Q: What does HSE06 on r²SCAN geometries give for a Zn atom (bonded to 4 O; 3.18 Å from the defect) at interstitial H (charge -1; as H on metal; nearest metals Zn at 1.6 Å, Zn at 1.7 Å, Zn at 3.2 Å, Zn at 3.2 Å and Zn at 3.2 Å) in a-InZnO (In:Zn = 1:2) (remark: such values missed their lab check; a learned potential made the glass; usually not the lowest form at this charge)?
A: The ⁶⁷Zn quadrupole coupling C_Q (eQV_zz/h) is -19.5 MHz.

Task: estimate the r²SCAN with semicore states result for a Zn atom (bonded to 4 O at 1.94 to 2.00 Å) in a-InZnO (In:Zn = 1:5) (pristine, quenched model 5) (remark: such values missed their lab check; a learned potential made the glass).
Answer: ⁶⁷Zn quadrupole coupling C_Q (eQV_zz/h) 23.7 MHz

Q: What does HSE06 on r²SCAN geometries give for a Zn atom (bonded to 3 O; to 5 O without the defect; 3.60 Å from the defect) at an O vacancy holding one H (charge +1; as H on metal; the missing O was bonded to 2 Ga and 1 Zn; nearest metals Ga at 1.7 Å, Zn at 2.0 Å, Ga at 2.9 Å, Zn at 3.1 Å and Ga at 3.4 Å) in amorphous Ga-Zn oxide (Ga:Zn = 1:5) (remark: such values missed their lab check; a learned potential made the glass; the sign means little, as η is near 1)?
A: The ⁶⁷Zn quadrupole coupling C_Q (eQV_zz/h) is -48.9 MHz.

Task: estimate the LAK on r²SCAN geometries result for a Zn atom (bonded to 4 O at 1.92 to 1.99 Å) (the lower in coupling of 2 such) in a-InZnO (In:Zn = 1:3) (pristine, quenched model 6) (remark: such values missed their lab check; a learned potential made the glass; the sign means little, as η is near 1).
Answer: ⁶⁷Zn quadrupole coupling C_Q (eQV_zz/h) 9.2 MHz

Q: What does LAK on r²SCAN geometries give for a Zn atom (neighbours O at 1.90, 1.95 and 2.06 Å; H at 1.66 Å; nearest metal Zn at 2.92 Å; 1.66 Å from the defect) at interstitial H (charge -1; as H on metal; nearest metals Zn at 1.7 Å, Ga at 1.7 Å, Zn at 2.7 Å, Zn at 3.0 Å and Zn at 3.1 Å) in a-GaZnO (Ga:Zn = 1:2) (remark: such values missed their lab check; a learned potential made the glass; usually not the lowest form at this charge; the sign means little, as η is near 1)?
A: The ⁶⁷Zn quadrupole coupling C_Q (eQV_zz/h) is 16.1 MHz and the quadrupolar asymmetry is 0.99.

Task: estimate the HSE06 on r²SCAN geometries result for a Zn atom (bonded to 4 O; 2.40 Å from the defect) at interstitial H (charge +1; as a hydroxyl; nearest metals Zn at 2.4 Å, Ga at 2.4 Å, Ga at 2.6 Å, Zn at 2.6 Å and Ga at 2.8 Å) in a-GaZnO (Ga:Zn = 2:1) (remark: such values missed their lab check; a learned potential made the glass; includes a lasting rearrangement of the glass).
Answer: ⁶⁷Zn quadrupole coupling C_Q (eQV_zz/h) 15.4 MHz